Calculated properties

We ran HSE06 on a neutral Hf interstitial in Hf3TiO8 (P-43m) (24-atom cell) and found that its maximum host-atom displacement is 0.147 Å.
When a neutral H interstitial in Ga3BNAs3 (P1) (32-atom cell) is calculated with r2SCAN, the maximum host-atom displacement is 0.637 Å.
When a neutral indium self-interstitial (Inᵢ) in In₈P₄As₃Sb (P3m1) (48 atoms per supercell) is calculated with r2SCAN, the maximum host-atom displacement is 0.203 Å.
When a neutral Ag vacancy in Nb2MoRu4Ag (P4/mmm) (32-atom cell) is calculated with r2SCAN, the maximum host-atom displacement is 0.105 Å.
When a neutral Pt interstitial in TiPt4Se10 (P-3m1) (45-atom cell) is calculated with r2SCAN+D3(BJ), the maximum host-atom displacement is 0.231 Å.
When a neutral arsenic self-interstitial (Asᵢ) in Sr₅Si₂As (I4/mcm) (32 atoms per supercell) is calculated with r2SCAN, the maximum host-atom displacement is 0.344 Å.
We ran r2SCAN on a neutral copper interstitial (Cuᵢ) in HgCd₂Se₃ (Cm) (30 atoms per supercell) and found that its maximum host-atom displacement is 0.265 Å.
When a neutral boron interstitial (Bᵢ) in W₄VO₁₂ (I4/mmm) (34 atoms per supercell) is calculated with r2SCAN, the maximum host-atom displacement is 0.296 Å.
We ran r2SCAN on a neutral boron interstitial (Bᵢ) in CuTa₄Te₄Se₄ (I4̄m2) (26 atoms per supercell) and found that its maximum host-atom displacement is 2.217 Å.
When a neutral O interstitial in NaAlPO4F (C2/c) (48-atom cell) is calculated with HSE06, the maximum host-atom displacement is 0.859 Å.
We ran r2SCAN on a neutral C interstitial in CaZn (Cmcm) (24-atom cell) and found that its maximum host-atom displacement is 0.388 Å.
When a neutral Ti interstitial in TiNbC (R3m) (24-atom cell) is calculated with r2SCAN, the maximum host-atom displacement is 0.515 Å.
When a neutral oxygen interstitial (Oᵢ) in ordered ScTe₀.₅S₀.₅ (P6₃/mmc) (32 atoms per supercell) is calculated with r2SCAN, the maximum host-atom displacement is 0.271 Å.
We ran r2SCAN on a neutral boron interstitial (Bᵢ) in CuRh₂Nb (P4/mmm) (32 atoms per supercell) and found that its maximum host-atom displacement is 0.179 Å.
We ran r2SCAN on a neutral fluorine interstitial (Fᵢ) in CdMg₃CsAs₃ (Pmm2) (32 atoms per supercell) and found that its maximum host-atom displacement is 0.238 Å.
When a neutral fluorine interstitial (Fᵢ) in AlGa₅N₆ (Pmm2) (48 atoms per supercell) is calculated with r2SCAN, the maximum host-atom displacement is 0.170 Å.
When a neutral boron interstitial (Bᵢ) in Ga₂Ti₆N (P4/mmm) (36 atoms per supercell) is calculated with r2SCAN, the maximum host-atom displacement is 0.100 Å.
When a neutral rhodium antisite on the tin site (Rh(Sn)) in SnRhLu (P31m) (27 atoms per supercell) is calculated with r2SCAN, the maximum host-atom displacement is 0.267 Å.
When a neutral antimony self-interstitial (Sbᵢ) in Ga₈P₂As₃Sb₃ (P3m1) (48 atoms per supercell) is calculated with r2SCAN (remark: doubtful: the cell, or its vacuum, may be too small for this result), the maximum host-atom displacement is 2.023 Å.
We ran r2SCAN on a neutral O interstitial in Y3Sc2In2N7 (Imm2) (28-atom cell) and found that its maximum host-atom displacement is 0.586 Å.
We ran r2SCAN+D3(BJ) on a neutral hydrogen interstitial (Hᵢ) in ordered WS₁.₅Se₀.₅ (Imm2) (24 atoms per supercell) and found that its maximum host-atom displacement is 0.112 Å.
When a neutral argon interstitial (Arᵢ) in RuSc₄Mg₃ (P4/mmm) (32 atoms per supercell) is calculated with r2SCAN, the maximum host-atom displacement is 0.421 Å.
When a neutral B interstitial in B3Si (Imma) (32-atom cell) is calculated with r2SCAN, the maximum host-atom displacement is 1.249 Å.
We ran r2SCAN on a neutral gold vacancy (V(Au)) (next to 2 Si) in Au₃Ba₂Si (Pmm2) (24 atoms per supercell) and found that its maximum host-atom displacement is 0.118 Å.